1. CoPdCuSn (space group P3m1), Al_Co defect, site fraction 1/9: r2SCAN+rVV10 density of states N(E) averaged over approximately EF ± 0.4 eV 0.735 states/eV per atom
2. Hf3TaPt4Si4 (space group Pm): r2SCAN+SOC density of states N(E) averaged over approximately EF ± 0.4 eV 0.363 states/eV per atom, mixing enthalpy with respect to Pnma HfPtSi and Pnma TaPtSi 5.445 meV atom⁻¹
3. CoGeTe (space group Pbca), neutral Te_Ge defect, periodic cell with 24 atoms: DFT (LDA) maximum site-projected spin moment 0.000 Bohr magnetons
4. Zr5RuFe4 (space group P4/mmm), (110) surface plane, thickness t = 6.7 Å: DFT-r2SCAN calculated energy band gap 0.0 eV
5. Heusler TiCu2Al, Zn_Al defect, site fraction 1/8: PET-OMat-S (machine-learned potential) substitution energy 0.5 eV
6. SrMn2F6 (space group P-31m), (10-11) surface plane, thickness t = 7.0 Å: PBEsol+DMFT largest paramagnetic-state d-shell local moment at long times 4.919 Bohr magnetons, highest instantaneous on-site magnetic moment of the d electrons 4.927 Bohr magnetons
7. CsK2NaAu2As2 (space group Pm): DFT-HSE06 calculated energy band gap 1.1 eV
8. Cs3K2LiBi2 (space group R-3m): TPSS (remark: doubtful) hole eff. mass (directional harmonic avg.) 1.647 m_0
9. La6AlBi (space group P4/mmm), Sn_Al defect, site fraction 1/4: DFT-r2SCAN density of states N(E) averaged over approximately EF ± 0.4 eV 1.180 states/eV per atom
10. Sn2PtS6 (space group C2/m): evGW0@r2SCAN calculated energy band gap 2.5 eV
11. NbNiSn (space group F-43m), neutral Nb_i defect, periodic cell with 24 atoms: HISS density of states N(E) averaged over approximately EF ± 0.4 eV 0.535 states/eV per atom
12. Ba2Bi2S5 (space group C2/m): SOGGA (remark: doubtful: it includes the strain energy of another functional's geometry) formation energy -1.1 eV/atom
13. Ti2Rh3 (space group I4/mmm): r2SCAN+rVV10 density of states N(E) averaged over approximately EF ± 0.2 eV 0.686 states/eV per atom
14. CeIr2Ge2 (space group P4/nmm), (100) surface plane, thickness t = 4.2 Å: DFT-r2SCAN (remark: doubtful: it includes the strain energy of another functional's geometry) surface energy 1.4 J m⁻²
15. MgAg5Bi2Se8 (space group I-4m2), two widely spaced dopants: DFT (LDA) density of states N(E) averaged over approximately EF ± 0.4 eV 0.525 states/eV per atom
16. YMn2Al2C (space group P4/mmm), neutral V_Mn defect, vs. pure elements, 24 atoms/cell: AM05 (remark: doubtful: it includes the strain energy of another functional's geometry) ΔEf 2.4 eV